Simulation summary

Ag2AlGaS3Te (space group #1)
functional: r2SCAN
mean separation ⟨d⟩ between gallium and its 3 closest neighbors: 2.304 angstrom

LaIrPt (space group Imma)
functional: MACE-MPA-0 (machine-learned potential)
mean atomic volume: 19.8 Å3/atom

SrCuPb (space group #109)
functional: r2SCAN
frequency of the lowest Γ-point optical mode (negative values denote imaginary frequencies): 48.13 1/cm

Pb2F2ClBr (space group #99)
functional: PBEsol
directionally averaged hole effective mass (harmonic mean): 1.186 m_e
arithmetic mean of the Voigt and Reuss shear moduli: 18.96 GPa
Young's modulus (Voigt–Reuss–Hill average): 50.40 GPa
elastic constant C11: 83.36 GPa
elastic constant C12: 43.26 GPa

Na6OTe2 (space group #164)
functional: PBEsol
elastic constant C33: 41.70 GPa
elastic constant C44: 17.80 GPa
Hill-averaged Poisson ratio: 0.244
speed of sound (longitudinal, polycrystalline): 3.829 km s⁻¹
polycrystalline transverse sound velocity: 2.227 km s⁻¹
Debye temperature derived from elastic moduli: 258.3 K

In2Sb2TeSe5 (space group #6)
functional: PET-MAD-S 1.6 (machine-learned potential)
remark: doubtful: it includes the strain energy of another functional's geometry
energy of mixing ΔE_mix (reference states: InSbTe3 and InSbSe3, both in space group R3m): 20.47 meV/atom

PtLi2In (space group #123)
functional: PBEsol
remark: without LO-TO splitting
highest optical phonon frequency at Γ: 421 1/cm

In5Cl2Br3 (space group C2/m)
functional: PET-MAD-S 1.6 (machine-learned potential)
incompressibility: 20 GPa

Rb2AcYS4 (space group #10)
functional: HSE06
calculated smallest direct gap: 3.449 eV

I2Br (space group #5), +1% uniaxial strain along [010]
functional: HSE06+D3
remark: doubtful: it relaxed to a cell whose proportions differ from the given one's by over 8%
calculated smallest direct gap: 2.564 eV
E_strain: -0.005 meV/atom
uniaxial stress (tension positive): 0.022 GPa

ordered Sn0.125Ge0.625Si0.25 (space group #35), +3% biaxial strain in the (001) plane
functional: PET-OMat-S (machine-learned potential)
E_strain: 13.81 meV/atom
mean biaxial stress (tension positive): 2.856 GPa

CsHO (space group #36)
functional: PBEsol
remark: without LO-TO splitting
highest optical phonon frequency at Γ: 3318 1/cm